Simulation summary

crystal; symmetry; case; theory; remark; result
atomic boron adsorbed on Al-terminated Al3Ta(110); -; -; r2SCAN+rVV10//rev-vdW-DF2; the same calculation in rev-vdW-DF2 missed its lab check; formation energy ΔE_f with respect to gaseous BH3 and H2 0.64 eV
Co substituting for Al at the Σ3 (112)[1-10] symmetric tilt grain boundary in CsCl-type RuAl; -; 1.15 solutes per nm² of boundary; r2SCAN + Landauer transport; "this method missed its lab check on pure metals' clean boundaries; what a magnetic solute adds depends strongly on the functional; the functionals differ on the solute's moment; may not be converged"; "added area-specific resistance vs. the undoped boundary 0.116 fΩ m²; area-normalized resistance 0.771 fΩ m²; R̄ 51.2 %; Landauer conductance per unit cross-sectional area 0.6642 ×10¹⁵ S/m²"
bare (110) face of molybdenum; -; 1-octanethiol adsorbed, 1.54 nm² surface unit cell; rev-vdW-DF2//r2SCAN+rVV10; this method missed its lab check on desorption; molecular E_ads, negative for exothermic adsorption -2.26 eV
the aqueous cleavage of the Si-Cl bond of SiH3-Cl by OH⁻; -; 3 further explicit waters, etchant at 1 mol/L, direct path with no adduct; ωB97M-V/C-PCM//B3LYP-D4; "this method missed its lab check; the change with temperature is unreliable; rough, as its top isn't a saddle"; decadic logarithm of the Eyring–Polanyi rate per bond in s⁻¹ at 80 °C with etchant at 1 mol dm⁻³ 6.1
Te + Ta system (two neutral atoms in free space); -; lowest electronic state found, head-on collision, vs. center-of-mass energy; scalar-relativistic PBE0; "not checked against measurements; lacks spin-orbit coupling, which matters here"; "internuclear separation at closest approach for E = 1 eV 1.964 Å; internuclear separation at closest approach for E = 3 eV 1.900 Å; internuclear separation at closest approach for E = 10 eV 1.756 Å; internuclear separation at closest approach for E = 30 eV 1.545 Å; internuclear separation at closest approach for E = 100 eV 1.257 Å"
nitrogen-on-oxygen substitutional defect in InGaZnO4 (amorphous, low density, 4.75 g/cm³); -; O site with Ga–O = 1.80 Å and Zn–O = 1.91, 2.10 Å before defect formation, E_F = E_CBM, chemical potentials from ½N2 and ½O2; HISS; "a learned potential made the glass; not checked against measurements, and a related check on crystals missed; a single hole may be bound too weakly; one site in one model"; defect formation energy, q = 0 4.54 eV
α-quartz silica; P3_221, trigonal; pair made of hafnium incorporated on the silicon sublattice and arsenic incorporated on the silicon sublattice, charge +1, atom: As with 4 O at 1.67 to 1.68 Å, part of the defect; HSE06 ΔSCF on r2SCAN geometries; such values missed their lab check; As 3d BE shift referenced to the arsenic-on-silicon defect with charge +1 -0.34 eV
gas-phase dissociation SiCl(NMe2)2 → SiCl(NMe2) + NMe2; -; -; ωB97M-V//ωB97X-D3(BJ); not checked against measurements; bond strength (BDE, 0 K) 1.79 eV
(Ca, Si) co-doped layered hexagonal AlN with 8.33% Ca and 8.33% Si on the cation sites, layers held flat; -; 0 GPa, Al40Ca4Si4N48 quasirandom supercell, single configuration; r2SCAN+rVV10; -; "mean net Bader charge of Al 2.52 e; mean net Bader charge of Ca 1.38 e; mean net Bader charge of Si 3.14 e; mean net Bader charge of N -2.47 e"
Mn_i (intralayer) in free-standing monolayer 2H-WS2; -; -; HSE06 hybrid DFT; "the same atoms are lower as another defect; such values missed their lab check"; "(-2/-1) level relative to the valence band maximum 2.66 eV; (-2/-1) level's depth below the conduction band minimum -0.30 eV; absolute (-1/-2) transition level (vacuum level = 0) -3.45 eV"
reaction producing GaF2Cl(H2O) plus Ga(OH)3(H2O) from Ga(OH)2(OGaF2(H2O))(H2O) and HCl in aqueous medium; -; purely implicit solvation in pure water, undissociated molecules at 1 M; ωB97M-V/C-PCM//B3LYP-D4; checked against only a few measurements; free energy of reaction ΔG_r (T = 25 °C) -10.8 kJ mol⁻¹
interstitial hydrogen near the interfaces of SiO2 on the polar basal faces of 4H-SiC; -; 1.0 Å into the 4H-SiC from interface 1, the Si face, (0001), of 4H-SiC against SiO2, bonded to 1 C + 1 Si at charge +1, bonded to 3 Si at charge -1; HSE06 hybrid DFT; "one site in one model; a metastable level; this method missed its lab check"; "ε(+1/0) − E_VBM, 4H-SiC 2.50 eV; E_C − ε(+1/0) of 4H-SiC 0.63 eV; thermodynamic charge-state transition energy (+1/0) measured from the valence band top of amorphous SiO2 4.67 eV; E_CBM(a-SiO2) − ε(+1/0) 2.80 eV"
SiMe3Cl adsorbed on θ-TaN(0001), with a full layer of NH in the places of the next N; -; coverage 1.12 per nm², intact; rev-vdW-DF2; "not checked against measurements; an idealized termination"; E_slab+ads − E_slab − E_ads,free -0.41 eV
adatom of Ti on the Se face of free-standing Janus 2H-WSSe monolayer; -; -; r2SCAN+rVV10; "the same atoms are lower as another defect; such values missed their lab check"; "(0/+1) level relative to the valence band maximum 0.96 eV; donor ionization energy (0/+1) 0.89 eV; absolute (+1/0) transition level (vacuum level = 0) -4.70 eV; acceptor ionization energy (-1/0) 2.08 eV; (-1/0) level's depth below the conduction band minimum -0.23 eV; absolute (0/-1) transition level (vacuum level = 0) -3.58 eV"
Ge(100) slab with Br surface coverage of 12.5 atoms per square nanometre, built from the bare p(2×2) surface with buckled dimers; -; reaction HBr(g) → Br(surface) + 1/2 H2(g), surface unit cell of 1.28 nm²; rev-vdW-DF2//r2SCAN+rVV10; "r2SCAN+rVV10 missed its lab check on metals; a rebuilt layer, which a real surface needn't reach"; integral reaction energy at this coverage, averaged from zero coverage -0.87 eV
rutile modification of TiO2; -; (101) film strained 50% of the way to the lattice of SnO2, space group P1, the ideal rutile cell's axes, single domain at 0 K and fixed strain; r2SCAN+rVV10 with PBEsol's Born charges and ε∞; "this method missed its lab check; its symmetry isn't settled; r2SCAN+rVV10 missed a lab check of how strain shifts anatase's soft mode; undoped rutile TiO2 comes out much too soft"; "change in out-of-plane polarization from 0 to 1 MV/cm, for the softer sign of the field 30.16 μC/cm²; out-of-plane energy storage density at 1 MV/cm (softer polarity) 15.54 J/cm³"
Ir(111)-(2×2) with 0.25 ML of O in fcc sites; -; "surface Ir atom (bonded to 9 Ir, and to O of the adsorbate; 1.2 Å below the adsorbate-free surface's top heavy atom; one of 2 alike) beside intact adsorbed SO2, adsorbed at an areal density of 0.98/nm²"; r2SCAN+rVV10; a bond of the surface opens; "lower end of the Ir–Ir bond-length range 2.67 Å; upper end of the Ir–Ir bond-length range 2.75 Å; r(Ir_surf–O_ads) 2.06 Å"
gas-phase reaction WO2Cl2 → WO2Cl + Cl; -; -; r2SCAN-D4//PBE0-D3(BJ); -; enthalpy of reaction at 298 K 457.0 kJ mol⁻¹
gaseous SiF3(O2CH); -; name: trifluoro(formato)silane; ωB97M-V//ωB97X-D3(BJ); -; "O(2p) character of the hole left by vertical ionisation 87 %; H(1s) character of the hole left by vertical ionisation 8 %; rms radius of the hole orbital for vertical ionization 1.3 Å"
gaseous InCl(StBu); -; name: (tert-butanethiolato)chloroindium; ωB97M-V//ωB97X-D3(BJ); not checked against measurements; EA (adiabatic) 2.84 eV
gas-phase electron-impact dissociative ionization e + AlHF → AlF⁺ + H + 2e; -; -; PBE0-D3(BJ)//ωB97X-D3(BJ); not checked against measurements; thermodynamic threshold energy at 0 K 11.03 eV
alpha-alumina; R-3c, rhombohedral; carbon incorporated on the aluminum sublattice, charge 0, spin 1/2, about C3 symmetry, nucleus: Al with 6 O at 1.86 to 1.96 Å, 5.72 Å from the atom with the most spin, mean of 3 alike; DD-PBE0 on HSE06 geometries; -; "²⁷Al C_Q 1.88 MHz; Voronoi spin population of the atom 0.001 electrons"
adsorbate-free Re (0001) facet; -; -; r2SCAN on r2SCAN+rVV10 geometries; -; WF 5.02 eV
vapor-phase conversion of AlH(CH3)2 and Si2H6 into AlH2(CH3) and CH3SiH2SiH3 by exchange of ligands; -; -; ωB97M-V//ωB97X-D3(BJ); not checked against measurements; "ΔH_rxn at 298 K 5.2 kJ mol⁻¹; reaction Gibbs free energy (T = 100 °C, p = 1 bar) 3.1 kJ mol⁻¹; reaction Gibbs free energy (T = 200 °C, p = 1 bar) 2.3 kJ mol⁻¹; reaction Gibbs free energy (T = 300 °C, p = 1 bar) 1.6 kJ mol⁻¹; reaction Gibbs free energy (T = 400 °C, p = 1 bar) 0.8 kJ mol⁻¹"
asymmetric 43.2° grain boundary (5 -8 4)/(-10 -2 1) (Σ35) in fluorite PtAl2; -; -; RPBE; "not checked against measurements; may depend on the cell's size"; E_GB 0.79 J m-2
amorphous Ga-Zn oxide (Ga:Zn = 1:2); -; "O atom (bonded to 1 Ga and 2 Zn; to 1 Ga and 3 Zn without the defect; 3.17 Å from the defect) at an O vacancy holding two H (charge 0; as two H on metals; the missing O was bonded to 1 Ga and 3 Zn; nearest metals Zn at 1.6 Å, Ga at 1.9 Å, Zn at 1.9 Å, Zn at 3.0 Å and Zn at 3.2 Å)"; LAK on r2SCAN geometries; "such values missed their lab check; a learned potential made the glass"; ¹⁷O quadrupolar coupling constant C_Q 2.89 MHz
gas-phase dissociation Si(OH)(OEt) → Si(OEt) + OH; -; -; PBE0-D3(BJ)//ωB97X-D3(BJ); not checked against measurements; bond strength (BDE, 0 K) 5.13 eV
interfacial Si dangling bond (O₂Si back-bonds) at the Si(001)/SiO2 interface, structural model 2; -; 0.9 Å into the amorphous SiO2 from interface 1, total charge 0, reaction: Si-H + HF → Si-F + H2; HISS; "one path at one site in one model; the reactants have a lower arrangement; not checked against measurements"; "energy barrier from the initial state to the transition state 1.38 eV; reaction energy -1.41 eV"
CH3C(O)2CHC(CH3)O adsorbate on Ru(10-15); -; -; RPBE//rev-vdW-DF2; the same calculation in rev-vdW-DF2 missed its lab check; formation energy relative to CH4(g), H2O(g) and H2(g) 6.28 eV
Si4O5N2 on Si(001); -; "Si atom (bonded to 1 H at 1.49 Å, 2 O at 1.62 to 1.64 Å and 1 Si at 2.48 Å; bonded to the added H; 0.1 Å into the Si from the interface) at interstitial H (charge 0; spin moment 1 μB; 0.4 Å into the Si from the interface) in a stack"; r2SCAN ΔSCF on HSE06 geometries; "atoms' shifts narrowly missed their lab check; one small model of the interface; the mean of any spin-split line; the frozen core made Si's shifts 12% too large in test molecules"; Si 2p core-level shift relative to the same atom in the defect-free structure -0.13 eV
glassy Si2N2O; -; reaction Si-N + H2 → Si-H + H-N of one molecule with one Si-N bond, single site chosen for a low-energy TS and product: bond length 1.88 Å, Si under attack bound to 4 N, departing N bound to 3 Si with angles of 89° and 156° to that bond; PBE0-D3(BJ) on r2SCAN+rVV10 geometries; "barely checked against measurements; a learned potential made the glass; probably about 0.2 eV too low, to judge by coupled cluster on molecules"; "energy of the activated complex relative to the free gas and the bare glass 0.97 eV; reaction barrier measured from the molecule's most stable state beside the bond 0.54 eV"
free-standing wurtzite (P6_3mc) GaN(0001) slab with 2 cation layers; -; 2×2 supercell, 3 F⁻ adsorbed on the positive surface and as many H⁺ on the negative surface per 35 Å² cell; r2SCAN+rVV10; not checked against measurements; "mean QTAIM charge of the cations in cation plane 1 from the surface at the positive end of the polarization 1.76 e; mean QTAIM charge of the cations in cation plane 2 from the surface at the positive end of the polarization 1.63 e"